Compound & Space group & System & Theory & Remark & Result \\
\hline
Cu$_8$Al & C2/m, No. 12 & - & BLYP & doubtful & DOS near E$_F$ (about ±0.2 eV) 0.285 states/eV per atom \\
Sc2Ti2MoAl3 & I-4m2 & - & MN15-L & - & DOS near E$_F$ (about ±0.2 eV) 0.542 states/eV per atom \\
Ta5Ag3 & C2/m & +0.8% biaxial strain in the (010) plane & TPSS & - & DOS near E$_F$ (about ±0.2 eV) 0.857 states/eV per atom \\
Zr$_2$NbSe$_3$Te$_3$ & P3m1, No. 156 & - & rev-vdW-DF2 & - & DOS near E$_F$ (about ±0.2 eV) 0.511 states/eV per atom \\
K2IrCl2Br4 & I4/mmm & - & r²SCAN+SOC & - & DOS near E$_F$ (about ±0.2 eV) 0.231 states/eV per atom; largest on-site spin moment 0.344 μ_B; largest magnitude of the atomic orbital moment μ$_L$ 0.413 μ_B \\
Ag$_3$CuSe$_2$ & R32, No. 155 & -1% biaxial strain parallel to (11$\bar{2}$0) & vdW-DF-C09 & - & DOS near E$_F$ (about ±0.2 eV) 0.055 states/eV per atom; ΔE vs. the undeformed cell 0.817 meV/atom; ⟨σ$_∥$⟩ (tension positive) -0.671 GPa \\
Mo$_5$Al$_2$C$_2$N & R$\bar{3}$m, No. 166 & - & r2SCAN & - & DOS near E$_F$ (about ±0.2 eV) 0.799 states/eV per atom \\
Y$_4$CoNi$_3$Sn$_2$ & Cm, No. 8 & -1% biaxial strain parallel to (010) & r2SCAN & - & DOS near E$_F$ (about ±0.2 eV) 0.660 states/eV per atom; ΔE vs. the undeformed cell 1.792 meV/atom; ⟨σ$_∥$⟩ (tension positive) -1.438 GPa \\